r2SCAN run on RhHf2N2 in I4/mmm finished: rhodium 4d occupation number per atom = 8.1, EF-referenced center of mass of the occupied Rh 4d partial DOS = -3.31 eV, hafnium 5d occupation number per atom = 2.4, EF-referenced center of mass of the occupied Hf 5d partial DOS = -4.53 eV, nitrogen 2p occupation number per atom = 4.1, EF-referenced center of mass of the occupied N 2p partial DOS = -5.70 eV
r2SCAN run on KTP-type KSnO(AsO₄) finished: arsenic 4s occupation number per atom = 0.5, arsenic 4s band centre (filled states only, valence band top at zero) = -8.82 eV, arsenic 4p occupation number per atom = 1.2, arsenic 4p band centre (filled states only, valence band top at zero) = -4.88 eV, oxygen 2p occupation number per atom = 5.0, oxygen 2p band centre (filled states only, valence band top at zero) = -2.36 eV
r2SCAN run on Ba-Ru-Sn compound BaRuSn₃ in No. 107 finished: barium 5p occupation number per atom = 6.0, EF-referenced center of mass of the occupied Ba 5p partial DOS = -13.40 eV, ruthenium 4d occupation number per atom = 7.7, EF-referenced center of mass of the occupied Ru 4d partial DOS = -1.77 eV, tin 5s occupation number per atom = 1.5, EF-referenced center of mass of the occupied Sn 5s partial DOS = -7.07 eV
r2SCAN run on CaCoRuSi2 in I-4m2 finished: cobalt 3d occupation number per atom = 8.1, EF-referenced center of mass of the occupied Co 3d partial DOS = -1.58 eV, ruthenium 4d occupation number per atom = 7.7, EF-referenced center of mass of the occupied Ru 4d partial DOS = -2.71 eV, silicon 3p occupation number per atom = 3.0, EF-referenced center of mass of the occupied Si 3p partial DOS = -3.38 eV
r2SCAN run on chromium nitride Cr₄N in No. 109 finished: chromium 3d occupation number per atom = 4.9, EF-referenced center of mass of the occupied Cr 3d partial DOS = -2.18 eV, nitrogen 2p occupation number per atom = 4.2, EF-referenced center of mass of the occupied N 2p partial DOS = -6.19 eV
r²SCAN+rVV10 run on C15H13Br4NO4 in P-1 finished: carbon 2p occupation number per atom = 2.6, carbon 2p band centre (filled states only, valence band top at zero) = -5.36 eV, hydrogen 1s occupation number per atom = 0.7, hydrogen 1s band centre (filled states only, valence band top at zero) = -5.31 eV, oxygen 2p occupation number per atom = 4.4, oxygen 2p band centre (filled states only, valence band top at zero) = -4.11 eV
r2SCAN run on La-Y-Al compound LaY₄Al₂ in No. 166 finished: aluminum 3p occupation number per atom = 2.3, EF-referenced center of mass of the occupied Al 3p partial DOS = -1.60 eV
r²SCAN+U run on indium uranium chloride In₃UCl₇ in No. 8 finished: indium 5s occupation number per atom = 1.9, indium 5s band centre (filled states only, valence band top at zero) = -2.25 eV, indium 5p occupation number per atom = 0.8, uranium 6d occupation number per atom = 2.1, uranium 5f occupation number per atom = 2.7, uranium 5f band centre (filled states only, valence band top at zero) = -1.33 eV
r2SCAN run on YMn₂AsN in No. 63 finished: yttrium 4d occupation number per atom = 1.8, EF-referenced center of mass of the occupied Y 4d partial DOS = -3.14 eV, manganese 3d occupation number per atom = 5.6, EF-referenced center of mass of the occupied Mn 3d partial DOS = -2.87 eV, arsenic 4s occupation number per atom = 1.6, EF-referenced center of mass of the occupied As 4s partial DOS = -12.32 eV
r2SCAN run on palladium selenide Pd₃Se in No. 63 finished: palladium 4d occupation number per atom = 9.3, EF-referenced center of mass of the occupied Pd 4d partial DOS = -2.65 eV, selenium 4p occupation number per atom = 4.2, EF-referenced center of mass of the occupied Se 4p partial DOS = -5.67 eV
r²SCAN+rVV10 run on C₂₄H₃₇AuCl₄O₁₀ in No. 2 finished: gold 5d occupation number per atom = 9.0, gold 5d band centre (filled states only, valence band top at zero) = -5.10 eV, hydrogen 1s occupation number per atom = 0.7, hydrogen 1s band centre (filled states only, valence band top at zero) = -6.16 eV, carbon 2p occupation number per atom = 2.8, carbon 2p band centre (filled states only, valence band top at zero) = -5.60 eV
r2SCAN run on sodium zinc zirconium fluoride NaZnZr₂F₁₁ in No. 12 finished: zinc 3d occupation number per atom = 10, zinc 3d band centre (filled states only, valence band top at zero) = -2.17 eV, zirconium 4d occupation number per atom = 1.5, zirconium 4d band centre (filled states only, valence band top at zero) = -3.23 eV, fluorine 2p occupation number per atom = 5.6, fluorine 2p band centre (filled states only, valence band top at zero) = -2.07 eV
r²SCAN+U run on RbMoO(PO₄)Cl in No. 129 finished: oxygen 2p occupation number per atom = 4.9, oxygen 2p band centre (filled states only, valence band top at zero) = -3.98 eV, chlorine 3p occupation number per atom = 5.7, chlorine 3p band centre (filled states only, valence band top at zero) = -1.66 eV
r2SCAN run on Mg-Nb-Co-Ir compound MgNbCoIr in No. 216 finished: niobium 4d occupation number per atom = 4.4, EF-referenced center of mass of the occupied Nb 4d partial DOS = -3.10 eV, cobalt 3d occupation number per atom = 7.8, EF-referenced center of mass of the occupied Co 3d partial DOS = -2.31 eV, iridium 5d occupation number per atom = 8.1, EF-referenced center of mass of the occupied Ir 5d partial DOS = -3.44 eV
r²SCAN+U run on sodium lithium uranium chloride NaLi₂UCl₆ in No. 146 finished: uranium 6d occupation number per atom = 1.6, uranium 5f occupation number per atom = 3.2, uranium 5f band centre (filled states only, valence band top at zero) = -0.07 eV, chlorine 3p occupation number per atom = 5.6, chlorine 3p band centre (filled states only, valence band top at zero) = -4.07 eV
r2SCAN run on sodium rhodium uranium sulfide Na₂Rh₂US₆ in No. 12 finished: rhodium 4d occupation number per atom = 7.8, rhodium 4d band centre (filled states only, valence band top at zero) = -3.15 eV, uranium 6d occupation number per atom = 2.5, uranium 5f occupation number per atom = 3.0, uranium 5f band centre (filled states only, valence band top at zero) = -0.69 eV, sulfur 3p occupation number per atom = 4.5
r²SCAN+rVV10 run on Rb₂MnSe₂S in No. 2 finished: sulfur 3p occupation number per atom = 4.8, sulfur 3p band centre (filled states only, valence band top at zero) = -3.07 eV
r2SCAN run on Ca-Ru-Zn compound CaRuZn₃ in No. 63 finished: ruthenium 4d occupation number per atom = 7.8, EF-referenced center of mass of the occupied Ru 4d partial DOS = -2.42 eV, zinc 3d occupation number per atom = 10, EF-referenced center of mass of the occupied Zn 3d partial DOS = -7.53 eV
r2SCAN run on YScInAl in P4mm finished: indium 5p occupation number per atom = 2.3, EF-referenced center of mass of the occupied In 5p partial DOS = -2.58 eV, aluminum 3p occupation number per atom = 2.3, EF-referenced center of mass of the occupied Al 3p partial DOS = -2.49 eV
r²SCAN+rVV10 run on sodium strontium uranium telluride Na₂SrUTe₄ in No. 119 finished: uranium 6d occupation number per atom = 2.4, uranium 5f occupation number per atom = 3.0, uranium 5f band centre (filled states only, valence band top at zero) = -0.59 eV, tellurium 5s occupation number per atom = 1.7, tellurium 5s band centre (filled states only, valence band top at zero) = -10.09 eV, tellurium 5p occupation number per atom = 4.9
r2SCAN run on Ba-Pd-Sn compound Ba₃Pd₂Sn₇ in No. 65 finished: tin 5p occupation number per atom = 2.9, EF-referenced center of mass of the occupied Sn 5p partial DOS = -2.21 eV
r2SCAN run on Zn-Al compound ZnAl in No. 8 finished: zinc 3d occupation number per atom = 9.9, EF-referenced center of mass of the occupied Zn 3d partial DOS = -7.95 eV, aluminum 3p occupation number per atom = 2.6, EF-referenced center of mass of the occupied Al 3p partial DOS = -4.54 eV
r2SCAN run on protactinium hydride Pa₄H₁₅ in No. 220 finished: protactinium 6d occupation number per atom = 2.5, EF-referenced center of mass of the occupied Pa 6d partial DOS = -5.10 eV, protactinium 5f occupation number per atom = 1.8, EF-referenced center of mass of the occupied Pa 5f partial DOS = -1.61 eV, hydrogen 1s occupation number per atom = 1.0, EF-referenced center of mass of the occupied H 1s partial DOS = -4.91 eV
r2SCAN run on V-Pd-Al compound VPd₁₂Al₃ in No. 123 finished: vanadium 3d occupation number per atom = 3.6, EF-referenced center of mass of the occupied V 3d partial DOS = -2.10 eV, palladium 4d occupation number per atom = 9.3, EF-referenced center of mass of the occupied Pd 4d partial DOS = -2.94 eV, aluminum 3p occupation number per atom = 1.9, EF-referenced center of mass of the occupied Al 3p partial DOS = -3.93 eV
r2SCAN run on La-Cu-Au-In compound LaCuAuIn in No. 216 finished: gold 5d occupation number per atom = 9.5, EF-referenced center of mass of the occupied Au 5d partial DOS = -4.70 eV, indium 5s occupation number per atom = 1.3, EF-referenced center of mass of the occupied In 5s partial DOS = -5.51 eV, indium 5p occupation number per atom = 2.4, EF-referenced center of mass of the occupied In 5p partial DOS = -2.39 eV
r2SCAN run on barium magnesium tin antimonide Ba₂Mg₄Sn₃Sb in No. 115 finished: antimony 5s occupation number per atom = 1.8, EF-referenced center of mass of the occupied Sb 5s partial DOS = -9.53 eV, antimony 5p occupation number per atom = 4.2, EF-referenced center of mass of the occupied Sb 5p partial DOS = -2.89 eV
r²SCAN+rVV10 run on SrPtSb in P63/mmc finished: platinum 5d occupation number per atom = 9.3, EF-referenced center of mass of the occupied Pt 5d partial DOS = -2.93 eV, antimony 5s occupation number per atom = 1.7, EF-referenced center of mass of the occupied Sb 5s partial DOS = -9.62 eV, antimony 5p occupation number per atom = 4.0, EF-referenced center of mass of the occupied Sb 5p partial DOS = -2.83 eV
r2SCAN run on Bi₂Cu₂O₂TeS in No. 99 finished: oxygen 2p occupation number per atom = 4.8, oxygen 2p band centre (filled states only, valence band top at zero) = -4.84 eV, tellurium 5s occupation number per atom = 1.8, tellurium 5s band centre (filled states only, valence band top at zero) = -11.48 eV, tellurium 5p occupation number per atom = 4.7, tellurium 5p band centre (filled states only, valence band top at zero) = -2.98 eV
r2SCAN run on CaFe2Si2B in P4/mmm finished: iron 3d occupation number per atom = 6.9, EF-referenced center of mass of the occupied Fe 3d partial DOS = -2.71 eV, silicon 3p occupation number per atom = 3.1, EF-referenced center of mass of the occupied Si 3p partial DOS = -3.56 eV, boron 2p occupation number per atom = 2.6, EF-referenced center of mass of the occupied B 2p partial DOS = -3.95 eV
r²SCAN+U run on BaSr₂Y₂Cu₂PtO₁₀ in No. 8 finished: barium 5p occupation number per atom = 5.9, barium 5p band centre (filled states only, valence band top at zero) = -11.32 eV, yttrium 4d occupation number per atom = 1.3, yttrium 4d band centre (filled states only, valence band top at zero) = -2.85 eV, copper 3d occupation number per atom = 9.2, copper 3d band centre (filled states only, valence band top at zero) = -3.81 eV
r²SCAN+rVV10 run on copper indium selenide CuIn₅Se₈ in No. 5 finished: copper 3d occupation number per atom = 9.8, copper 3d band centre (filled states only, valence band top at zero) = -1.37 eV, indium 5s occupation number per atom = 1.0, indium 5s band centre (filled states only, valence band top at zero) = -6.54 eV, indium 5p occupation number per atom = 1.6, selenium 4p occupation number per atom = 4.5
r2SCAN run on Ca2Ni3AuGe4 in P-4m2 finished: nickel 3d occupation number per atom = 8.9, EF-referenced center of mass of the occupied Ni 3d partial DOS = -2.00 eV, gold 5d occupation number per atom = 9.6, EF-referenced center of mass of the occupied Au 5d partial DOS = -5.55 eV, germanium 4s occupation number per atom = 1.6, EF-referenced center of mass of the occupied Ge 4s partial DOS = -8.94 eV